First-principles data

According to r²SCAN+rVV10 with HSE06 band edges, Mn on Cu's site in Cu2SiTe3 [Cc] (site 4a at 0.01 0.25 0.5, in the growth that favours it most) has a formation energy with Fermi level at valence band top (charge +1) of 0.54 eV.

At the r²SCAN with HSE06 band edges level, substitutional chlorine on the oxygen site in Ag2BiO3 [Pnn2] (4c site (0.11, 0.71, 0.51), in equilibrium with the host's decomposition products) (remark: further charges may be stable) shows a formation energy with Fermi level at valence band top (charge +1) of 0.70 eV.

At the r²SCAN with HSE06 band edges level, substitutional manganese on the copper site in Ag3Cu3P2S8 [P1] (Wyckoff 1a (0.49, 0.86, 0.75), at the chemical potential limit that most favors the defect) shows a formation energy with Fermi level at valence band top (charge +1) of -0.17 eV and a formation energy with Fermi level at valence band top (charge 0) of 1.45 eV.

At the r²SCAN with HSE06 band edges level, K on Ba's site in Ba2TiO4 [P21/c] (site 4e at 0.31 0.16 0.07, in the growth that favours it most) shows a formation energy with Fermi level at valence band top (charge +1) of 0.43 eV.

At the r²SCAN with HSE06 band edges level, substitutional lanthanum on the barium site in BaY2Si2O7F2 [P-1] (in the growth regime where the defect forms most readily) shows a formation energy with Fermi level at valence band top (charge +1) of -3.95 eV, a formation energy with Fermi level at valence band top (charge 0) of 1.60 eV, a formation energy with Fermi level at valence band top (charge -1) of 7.82 eV, a formation energy with Fermi level at valence band top (charge -2) of 14.09 eV and a formation energy with Fermi level at valence band top (charge -3) of 20.97 eV.

According to r²SCAN with HSE06 band edges, Ir on Zn's site in ZnInGaO4 [R3m] (in the growth that favours it most) (remark: further charges may be stable) has a formation energy with Fermi level at valence band top (charge +3) of -3.24 eV, a formation energy with Fermi level at valence band top (charge +2) of -1.73 eV and a formation energy with Fermi level at valence band top (charge +1) of 0.35 eV.

At the r²SCAN with HSE06 band edges level, substitutional chlorine on the oxygen site in orthorhombic calcium metagermanate perovskite (Wyckoff position 4c at (0.49, 0.25, 0.57), growth conditions giving the defect its lowest formation energy) (remark: further charges may be stable) shows a formation energy with Fermi level at valence band top (charge +1) of 0.42 eV.

At the r²SCAN with HSE06 band edges level, the mercury self-interstitial in MgHgO2 [R-3m] (at the chemical potentials of the host's decomposition phases) shows a formation energy with Fermi level at valence band top (charge +2) of 1.11 eV.

According to r²SCAN with HSE06 band edges, substitutional dysprosium on the hafnium site in HfTiO4 (hafnium titanate) [P2/c] (in the growth regime where the defect forms most readily) has a formation energy with Fermi level at valence band top (charge 0) of 1.83 eV and a formation energy with Fermi level at valence band top (charge -1) of 2.44 eV.

At the r²SCAN with HSE06 band edges level, substitutional oxygen on the nitrogen site in Mg3BN3 (magnesium boronitride) [P4/mmm] (Wyckoff position 1c at (0.5, 0.5, 0), growth conditions giving the defect its lowest formation energy) shows a formation energy with Fermi level at valence band top (charge 0) of -0.02 eV.

According to r²SCAN with HSE06 band edges, substitutional titanium on the niobium site in Sr4Nb2O9 [P63/m] (in the growth regime where the defect forms most readily) (remark: further charges may be stable) has a formation energy with Fermi level at valence band top (charge +1) of 0.30 eV, a formation energy with Fermi level at valence band top (charge 0) of 1.75 eV and a formation energy with Fermi level at valence band top (charge -1) of 3.12 eV.

According to r²SCAN+rVV10 with HSE06 band edges, substitutional manganese on the tin site in K2Au2SnS4 [P-1] (in the growth regime where the defect forms most readily) has a formation energy with Fermi level at valence band top (charge +1) of 0.31 eV and a formation energy with Fermi level at valence band top (charge 0) of 0.92 eV.

At the r²SCAN with HSE06 band edges level, the copper self-interstitial in CuNbO3 [C2/m] (in the growth regime where the defect forms most readily) (remark: further charges may be stable) shows a formation energy with Fermi level at valence band top (charge +2) of -0.22 eV and a formation energy with Fermi level at valence band top (charge +1) of -0.39 eV.

According to r²SCAN+rVV10 with HSE06 band edges, the molybdenum self-interstitial in HfMo2O8 (hafnium molybdate) [P-31c] (in the growth regime where the defect forms most readily) has a formation energy with Fermi level at valence band top (charge +6) of -10.64 eV, a formation energy with Fermi level at valence band top (charge +5) of -9.66 eV, a formation energy with Fermi level at valence band top (charge +4) of -8.10 eV, a formation energy with Fermi level at valence band top (charge +3) of -6.05 eV and a formation energy with Fermi level at valence band top (charge +2) of -2.26 eV.

At the r²SCAN with HSE06 band edges level, substitutional cobalt on the scandium site in CaSc2O4 (calcium scandium oxide) [Fd-3m] (in the growth regime where the defect forms most readily) (remark: further charges may be stable) shows a formation energy with Fermi level at valence band top (charge +3) of -0.94 eV.

At the r²SCAN+rVV10 with HSE06 band edges level, the tin self-interstitial in SnO (tin(II) oxide) [Pmn21] (in the growth regime where the defect forms most readily) (remark: further charges may be stable) shows a formation energy with Fermi level at valence band top (charge +2) of 0.10 eV.